Q: What does LAK on r²SCAN geometries give for an In atom (bonded to 5 O at 2.04 to 2.19 Å) in amorphous In-Ga-O with In:Ga = 2:1 (defect-free, quenched sample 6) (remark: such values missed their lab check, which had only other elements; a learned potential made the glass)?
A: The QCC C_Q for In-115 is -228 MHz.

Task: estimate the LAK on r²SCAN geometries result for an In atom (bonded to 5 O; to 6 O without the defect; 2.75 Å from the defect) at two interstitial H from a split H2 (charge 0; as one H on metal and a hydroxyl; the metals nearest to either H are Zn at 1.6 Å, Zn at 1.7 Å, Zn at 2.5 Å, Zn at 2.5 Å and In at 2.7 Å) in amorphous In-Zn-O with In:Zn = 1:3 (remark: such values missed their lab check, which had only other elements; a learned potential made the glass; includes a lasting rearrangement of the glass).
Answer: QCC C_Q for In-115 229 MHz

Q: What does HSE06 on r²SCAN geometries give for an In atom (bonded to 5 O; 3.81 Å from the defect) at interstitial H (charge -1; as a hydroxyl; nearest metals In at 2.6 Å, In at 2.6 Å, In at 2.7 Å, Ga at 3.1 Å and In at 3.1 Å) in a-InGaZnO (In:Ga:Zn = 4:1:1) (remark: such values missed their lab check, which had only other elements; a learned potential made the glass; metals trap two of the electrons, and in HSE06 such forms are almost never as stable as charge +1; includes a lasting rearrangement of the glass)?
A: The QCC C_Q for In-115 is 305 MHz.

Task: estimate the r²SCAN result for an In atom (bonded to 6 O; 3.69 Å from the defect) at an O vacancy holding one H (charge -1; as H on metal; the missing O was bonded to 1 In and 2 Zn; nearest metals Zn at 1.8 Å, In at 1.9 Å, Zn at 1.9 Å, In at 3.1 Å and Ga at 3.5 Å) in amorphous In-Ga-Zn oxide (In:Ga:Zn = 3:1:2) (remark: such values missed their lab check, which had only other elements; a learned potential made the glass; it may ionize in a larger cell; metals trap two of the electrons, and in HSE06 such forms are almost never as stable as charge +1).
Answer: QCC C_Q for In-115 -255 MHz and asymmetry parameter η of the electric field gradient tensor 0.49